First-principles data

Within ωB97X-D3(BJ), the transition state of the gas-phase silylation Ni(CH2CHCH2)2 + Si2H6 → Ni(CH2CHCH2)(SiH3) + SiH3CH2CHCH2 (singlet path) is found to have a r(Ni–C) for the bond being broken of 1.99 Å, a Ni-C Mayer bond order (breaking bond) of 1.31, a scissile Si–Si bond length of 3.26 Å, a Mayer bond-order index for the dissociating Si-Si bond of 0.07, a length of the forming Ni–Si bond of 2.23 Å and a Mayer bond order of the forming Ni-Si bond of 0.72.
Within transition-state theory on r2SCAN+rVV10, the reaction Mo(PhEt)2 → C16H19Mo* + H* (by C-H scission; Mo(PhEt)2 = bis(ethylbenzene)molybdenum) at a full inhibitor layer of acetic acid (bound by AcOH → C2H3O2* + ½ H2; 7.4 per nm²) on bare W(110) surface (1.48 nm² cell, gas at 10 Pa) (remark: not checked against measurements; a structure isn't fully relaxed; from a constrained structure, not a true saddle; the inhibitors move aside, over an unknown barrier; with estimated vibrations) is found to have a log10(ν / s⁻¹) of the reaction out of the adsorbed state at 250 °C of 11.6 and a log10 of the forward rate constant from the adsorbed state (s⁻¹) at 250 °C of -34.0.
the reaction CH2CHC(O)CHCCHC* → CHCHC(O)CHCCHC* + H* on Ru(0001) was studied in rev-vdW-DF2 (remark: not checked against measurements), where its reaction energy relative to isolated adsorbed species, without coadsorbate interactions equals -0.26 eV.
A freestanding 1.12-nm-thick (111)-oriented thin film of cubic RuAl (Pm$\bar{3}$m, no. 221) (13 atomic layers, both faces Al-terminated, with 6.5 N atoms/nm² adsorbed in an ordered layer on the top face, 300 K, current along [10-1]) was studied in PBEsol on rescaled r2SCAN geometries (remark: not checked against measurements), where its ballistic electrical conductance per unit transverse length equals 8.94 G₀/nm, its specific ballistic conductance G$_{b}$/A equals 0.620 ×10¹⁵ S/m², its ratio of ballistic conductance per cross-sectional area to that of the bulk equals 0.452, its relative conductivity σ/σ$_{bulk}$ (constant-τ approximation, same τ for both) equals 0.190 and its ballistic conductance relative to the clean film along the same crystal direction equals 0.824.